DFT results

At the DD-PBE0 on HSE06 geometries level, Zn on Si's site in diamond cubic Si (Fd-3m) (charge 0, spin 1, about C3v symmetry, nucleus: Si with 4 Si at 2.35 to 2.36 Å, 6.01 Å from the atom with the most spin, mean of 3 alike) (remark: the ground state is unsure; sensitive to the k-mesh) shows a net spin on the atom (in its Voronoi cell) of 0.021 electrons.